Computed values

Task: estimate the DFT (r2SCAN) result for tetragonal InWTi2 in P4/mmm.
Answer: volume 17.4 Å³ per atom

Q: What does r2SCAN+U give for monoclinic WBi3O7 in C2?
A: The E_f is -1.63 eV atom⁻¹.

Q: What does DFT (r2SCAN) give for tetragonal Zr3P in P4_2/n?
A: The E_f is -0.94 eV atom⁻¹.

Task: estimate the rev-vdW-DF2 result for trigonal Sb4AsTe7 in P-3m1.
Answer: magnetic moment per atom 0.00 μB per atom

Q: What does DFT (PBEsol) give for rhombohedral In2Sc2Se in R-3m?
A: The magnetic moment per atom is 0.00 μB per atom.

Q: What does DFT (r2SCAN) give for hexagonal InZnSc in P-62m?
A: The volume is 19.7 Å³ per atom.

Q: What does DFT (r2SCAN) give for the (110) surface of NiHf2N2 in I4/mmm (no spin)?
A: The work function Φ is 3.18 eV.

Q: What does DFT (r2SCAN) give for the trigonal Al4Ti8CN3 (10-10) surface in P-3m1?
A: The E_surf is 1.91 J/m^2.